formula	space group	system	functional	result
Nb-Mn-Co-Zn compound Nb3Mn5Co3Zn	P3m1	-	PBEsol+DMFT	largest lasting moment of a d shell in the paramagnet 0.768 μB; largest instantaneous moment of a d shell 2.160 μB; mass enhancement of the quasiparticles 1.565
KNiAu3C6N6	P312	-	PBEsol+DMFT	largest lasting moment of a d shell in the paramagnet 1.767 μB; largest instantaneous moment of a d shell 1.848 μB
CoIrSb2O8	P-1	+1.5% biaxial strain in the (010) plane	PBEsol+DMFT	largest lasting moment of a d shell in the paramagnet 0.201 μB; largest instantaneous moment of a d shell 1.297 μB; mass enhancement of the quasiparticles 1.085
Ir2CuAl	P4/mmm	-	PBEsol+DMFT	largest lasting moment of a d shell in the paramagnet 0.031 μB; largest instantaneous moment of a d shell 0.465 μB; mass enhancement of the quasiparticles 1.008
sodium lutetium rhodium antimonide (NaLuRhSb)	F-43m	-	PBEsol+DMFT	largest lasting moment of a d shell in the paramagnet 0.000 μB; largest instantaneous moment of a d shell 1.129 μB
Ni3In	P63/mmc	-2.4% uniaxial strain along [0001], other dimensions held	PBEsol+DMFT	largest lasting moment of a d shell in the paramagnet 0.166 μB; largest instantaneous moment of a d shell 0.999 μB; mass enhancement of the quasiparticles 1.806
tantalum cobalt silicide (TaCo4Si5)	P4/mmm	keeping the TaCo4Al5 lattice	PBEsol+DMFT	largest lasting moment of a d shell in the paramagnet 0.297 μB; largest instantaneous moment of a d shell 1.344 μB; mass enhancement of the quasiparticles 1.394
Mg2HfZrRh2Ga2	P-4m2	P-4m2 order with 100% unlike pairs	PBEsol+DMFT	largest lasting moment of a d shell in the paramagnet 0.076 μB; largest instantaneous moment of a d shell 1.178 μB; mass enhancement of the quasiparticles 1.051
SrMnP	P4/nmm	at 4.5 GPa	PBEsol+DMFT	largest lasting moment of a d shell in the paramagnet 1.480 μB; largest instantaneous moment of a d shell 2.340 μB; mass enhancement of the quasiparticles 2.960
CoIrNiAl	Pmmm	-	PBEsol+DMFT	largest lasting moment of a d shell in the paramagnet 0.710 μB; largest instantaneous moment of a d shell 1.567 μB; mass enhancement of the quasiparticles 1.750
hafnium manganese oxide (HfMnO4)	P21/c	-	PBEsol+DMFT	largest lasting moment of a d shell in the paramagnet 2.970 μB; largest instantaneous moment of a d shell 3.170 μB
Cr-Pt-In compound CrPt6In	P4/mmm	-	PBEsol+DMFT	largest lasting moment of a d shell in the paramagnet 3.247 μB; largest instantaneous moment of a d shell 3.558 μB
Cr-Co compound Cr5Co	Cmmm	-	PBEsol+DMFT	largest lasting moment of a d shell in the paramagnet 0.851 μB; largest instantaneous moment of a d shell 2.056 μB; mass enhancement of the quasiparticles 2.024
FeIr6Cu	P4/mmm	-1.2% uniaxial strain along [110]	PBEsol+DMFT	largest lasting moment of a d shell in the paramagnet 1.065 μB; largest instantaneous moment of a d shell 2.106 μB; mass enhancement of the quasiparticles 1.262
NiVO4	P2/c	-1.5% uniaxial strain along [010]	PBEsol+DMFT	largest lasting moment of a d shell in the paramagnet 0.837 μB; largest instantaneous moment of a d shell 1.399 μB; mass enhancement of the quasiparticles 3.032
Mn-Cu-Al compound Mn4Cu3Al	Immm	-	PBEsol+DMFT	largest lasting moment of a d shell in the paramagnet 0.865 μB; largest instantaneous moment of a d shell 2.186 μB; mass enhancement of the quasiparticles 1.916
cobalt ruthenium phosphide (CoRuP2)	P21/m	uniaxial [010] strain of -0.5%	PBEsol+DMFT	largest lasting moment of a d shell in the paramagnet 0.070 μB; largest instantaneous moment of a d shell 1.426 μB; mass enhancement of the quasiparticles 1.180
strontium palladium iron phosphide (SrPdFeP2)	F222	-	PBEsol+DMFT	largest lasting moment of a d shell in the paramagnet 1.325 μB; largest instantaneous moment of a d shell 2.089 μB; mass enhancement of the quasiparticles 2.808
Mn-Fe-Al compound Mn2FeAl3	P4/mmm	under biaxial strain of +2% in the (001) plane	PBEsol+DMFT	largest lasting moment of a d shell in the paramagnet 2.190 μB; largest instantaneous moment of a d shell 2.702 μB
Zr4VC4	I4/m	-	PBEsol+DMFT	largest lasting moment of a d shell in the paramagnet 0.595 μB; largest instantaneous moment of a d shell 1.880 μB; mass enhancement of the quasiparticles 1.346
Ni5Co2Sn	I4/mmm	-	PBEsol+DMFT	largest lasting moment of a d shell in the paramagnet 1.206 μB; largest instantaneous moment of a d shell 1.734 μB; mass enhancement of the quasiparticles 2.626
Ti-Au compound Ti3Au5	P4/mmm	sheared by +0.75% between the [001] and [100] axes	PBEsol+DMFT	largest lasting moment of a d shell in the paramagnet 0.435 μB; largest instantaneous moment of a d shell 1.701 μB; mass enhancement of the quasiparticles 1.420
titanium indium nitride (Ti2InN)	R3m	-	PBEsol+DMFT	largest lasting moment of a d shell in the paramagnet 0.120 μB; largest instantaneous moment of a d shell 1.565 μB; mass enhancement of the quasiparticles 1.201
Ba6Mn2N6O	R-3	-	PBEsol+DMFT	largest lasting moment of a d shell in the paramagnet 0.812 μB; largest instantaneous moment of a d shell 1.860 μB; mass enhancement of the quasiparticles 1.658